Simulation summary

At the r²SCAN level, Li5P3O4N4 (P1) shows a density ρ of 2.73 g cm⁻³, an energy relative to competing phases of 11 meV atom⁻¹ and an atomisation energy per atom of 4.81 eV atom⁻¹.
According to r²SCAN, tetragonal AuFePd2 (P4/mmm) has a magnetization M of 0.00 μB per atom.
According to r2SCAN+rVV10, hexagonal AsMnRu (P-62m) has a density ρ of 8.75 g cm⁻³, an energy relative to competing phases of -84 meV atom⁻¹, an atomisation energy per atom of 4.80 eV atom⁻¹ and a DOS at E_F of 0.21 per eV per atom.
At the r²SCAN level, monoclinic Cu3KO12Si4 (C2/m) (remark: the magnetic order is undecided) shows a magnetization M of 0.20 μB per atom.